Task: estimate the r2SCAN+SOC result for ordered W0.5Mo0.5GeSi (P4/mmm).
Answer: N(E) within ~0.2 eV of EF 0.099 states/eV per atom

Task: estimate the rev-vdW-DF2 result for a (11-20) film of RuB (about 7 Å thick, with Os for the outermost Ru).
Answer: N(E) within ~0.2 eV of EF 0.611 states/eV per atom

Q: What does sX-LDA give for the (110) surface of IrRhAl2 (Fm-3m) (10.5 Å film)?
A: The N(E) within ~0.2 eV of EF is 0.311 states/eV per atom.

Q: What does PET-MAD-S 1.6 (machine-learned potential) give for the (1 1 0) surface plane of NbRhAu (I4mm) (11.9 Å film)?
A: The surface formation energy is 1.8 J m-2.

Q: What does optB86b-vdW give for the (1 0 0) surface plane of CASN (P2_1) (14.7 Å film)?
A: The electron affinity is 1.8 eV.

Q: What does TM give for ZrNbTe4 (P-3m1)?
A: The N(E) within ~0.4 eV of EF is 0.498 states/eV per atom.

Q: What does DFT-r2SCAN give for a neutral Pd vacancy in LiPd2 (Fd-3m) (24-atom cell)?
A: The N(E) within ~0.4 eV of EF is 0.568 states/eV per atom.

Task: estimate the DFT-r2SCAN result for molybdenum substituting for niobium (site 1 of 2) in Nb4B2SnAs (P-6m2) (1 in 16).
Answer: unit-cell parameter a 3.344 angstrom, c-axis lattice parameter 12.89 angstrom, average distance from the dopant site to its 3 nearest neighbors 2.246 angstrom and change in average atomic volume -0.530 %

Task: estimate the DFT-HSE06 result for As substituting for Ru in Ru2Al3 (I4/mmm) (10% As).
Answer: N(E) within ~0.4 eV of EF 0.254 states/eV per atom

Q: What does DFT-r2SCAN give for the (1 1 0) surface plane of CaMgAu2 (P4/mmm) (4.8 Å film)?
A: The work function φ is 3.2 eV.

Task: estimate the r2SCAN+D3(BJ) result for a 2D sheet of MoSSe (R3m) (4 layers) (remark: doubtful).
Answer: ionization energy 4.6 eV

Task: estimate the DFT-PBEsol result for a neutral sulfur monovacancy (next to 3 Hf, 3 S and 1 Zr) in HfZr2S6 (P-3m1) (36-atom cell, from the pure elements).
Answer: formation energy E_f -0.5 eV